DFT results

CoNi₂Ru₂ (space group No. 71) by PBEsol → wavenumber of the lowest-lying optical phonon at the Brillouin zone centre (negative if imaginary) 121.9 cm^-1
hcp Ag by LDA → wavenumber of the lowest-lying optical phonon at the Brillouin zone centre (negative if imaginary) 71.11 cm^-1
Mg₂O₃Zn (space group No. 139), under uniaxial strain of +1.2% in the [110] direction by PBEsol → atomic volume 9.5 Å^3/atom
BeCd₃SeTe₃ (space group No. 38) by r²SCAN → ΔHf -0.56 eV atom⁻¹
Sn₅Sr (space group No. 191), in the SrIn₅ lattice by optB86b-vdW → theoretical band gap 0.00 eV
BeCd₃Se₄ (space group No. 121), in the BeZn₃Se₄ lattice by PBEsol → wavenumber of the lowest-lying optical phonon at the Brillouin zone centre (negative if imaginary) -29.41 cm^-1
Al₂Ga₄N₄PSb (space group No. 8), +1.5% biaxial strain parallel to (100) by SOGGA → theoretical band gap 0.00 eV
SiGe (space group P3m1) by MS-B86bl → atomic volume 21.4 Å^3/atom